Calculated properties

compound, symmetry, method, net magnetic moment [μB per atom]
YCI, C2/m, rev-vdW-DF2, 0.00
Ba15Zr4Ti12SnO48, R3m, hybrid DFT (HSE06), 0.00
Mg2RhCu3, R-3m, optB86b-vdW, 0.00
ordered AlSb0.875P0.125, F-43m, hybrid DFT (HSE06), 0.00